First-principles data

TaNbNi2Si2 (space group Pmn21) by DFT-HSE06 => density of states within about 0.4 eV of the Fermi energy 0.396 states/eV per atom
Ir1 Pt1 Ru4 W2 (space group C2), C2 order by HISS => density of states within about 0.4 eV of the Fermi energy 0.264 states/eV per atom
Co2 Mn1 Ni9 (space group P4/mmm) by HSE03 => density of states within about 0.4 eV of the Fermi energy 0.338 states/eV per atom, spin polarisation in the vicinity of the Fermi level -40.38 %, highest spin moment of any atom 3.934 Bohr magnetons
Co4 Ge1 Pt1 Si4 V2 (space group I4mm) by DFT-r2SCAN => density of states within about 0.4 eV of the Fermi energy 0.411 states/eV per atom, spin polarisation in the vicinity of the Fermi level 21.80 %, highest spin moment of any atom 0.713 Bohr magnetons
Ag1 Pd1 Ti8 Zn2 (space group I4/mmm), +0.5% uniaxial strain along [001] by DFT-r2SCAN => density of states within about 0.4 eV of the Fermi energy 0.675 states/eV per atom, strain energy E$_{s}$ 0.060 meV per atom, uniaxial stress (tension positive) 0.295 GPa
Al3 Nb2 Pt1 (space group P6$_{3}$/mmc), on the lattice of Nb2NiAl3 by rev-vdW-DF2 => density of states within about 0.4 eV of the Fermi energy 0.391 states/eV per atom
HfCr2N (space group Cm) by DFT (LDA) (remark: doubtful: the result may owe much to the strain of another method's geometry) => density of states within about 0.4 eV of the Fermi energy 1.037 states/eV per atom
Si3 Sn4 (space group R3m) by SCAN => density of states within about 0.4 eV of the Fermi energy 0.111 states/eV per atom
Al1 Ir6 Zn5 (space group Immm) by DFT-r2SCAN => density of states within about 0.4 eV of the Fermi energy 0.658 states/eV per atom
Mn3 Pt7 (space group C2/m), spins alternating (010) planes by DFT-PBEsol => density of states within about 0.4 eV of the Fermi energy 0.806 states/eV per atom, highest spin moment of any atom 3.645 Bohr magnetons, energy relative to the FM-initialized state -95.60 meV per Mn atom
Ba2 Ga1 Te4 (space group P2$_{1}$/m) by DFT-r2SCAN => density of states within about 0.4 eV of the Fermi energy 0.081 states/eV per atom
La4 Pd1 Pt3 Si4 (space group C2), -1% biaxial strain in the (001) plane by DFT-r2SCAN => density of states within about 0.4 eV of the Fermi energy 0.609 states/eV per atom, strain energy E$_{s}$ 2.580 meV per atom, average in-plane stress (σ$_{xx}$ + σ$_{yy}$)/2 (tensile > 0) -1.759 GPa